Calculated properties

PET-OMat-S (machine-learned potential) run on rhombohedral rubidium hexafluoroiridate(V) (space group R-3m, #166) finished: average volume per atom = 17.7 Å3/atom
DFT-PBEsol run on GaAlSb2 (space group Pmc21) (remark: without LO-TO splitting) finished: top zone-centre optical mode = 317 cm^-1
DFT (r2SCAN) run on trigonal BaPtWO6 (barium platinum tungsten oxide) (space group P312, #149) finished: average volume per atom = 15.4 Å3/atom
PET-OMAD-S (machine-learned potential) run on trigonal B3P2Bi (space group P3m1, #156) finished: average volume per atom = 14.2 Å3/atom
hybrid DFT (HSE06) run on TiTaCo2Si2 (space group Amm2), -3.6% biaxial strain in the (010) plane (remark: without LO-TO splitting) finished: top zone-centre optical mode = 455 cm^-1
WC run on triclinic InBi2AsTa4O16 (space group P1, #1) (remark: doubtful: it includes the strain energy of another functional's geometry) finished: formation enthalpy = -2.32 eV/atom
PET-MAD-S 1.6+D3(BJ) (machine-learned potential) run on AgCuCdSiS4 (space group I-4) finished: lowest Γ-point phonon frequency excluding acoustic modes (imaginary reported as negative) = 40.54 cm^-1, lattice thermal conductivity at room temperature, averaged over x, y and z = 0.858 W/mK, κ_ph(300 K) perpendicular to the c axis = 0.921 W/mK, lattice thermal conductivity κ_L along c at room temperature = 0.732 W/mK, Tr(κ_L)/3 at room temperature with zero isotopic mass variance = 0.861 W/mK
PBEsol+DMFT run on hexagonal MoNiGe (molybdenum nickel germanide) (space group P-6m2, #187) finished: largest local d moment surviving at long times in the paramagnet = 0.263 μB, largest equal-time local magnetic moment of any d shell = 1.787 μB, mass enhancement m*/m = 1.291
hybrid DFT (HSE06) run on Cu2Si (space group P-62m) finished: calculated bandgap = 0.00 eV
PET-OMat-S (machine-learned potential) run on α-TiCr2, +0.5% strain applied along the [111] axis finished: strain-induced change in total energy = 0.175 meV per atom, uniaxial stress (+ tensile, − compressive) = 0.874 GPa
r2SCAN0 run on Mg3BeH4F4 (space group C2) finished: calculated bandgap = 7.74 eV
TPSSh run on monoclinic K2NaInBr4 (potassium sodium indium bromide) (space group P2/m, #10) finished: calculated bandgap = 3.73 eV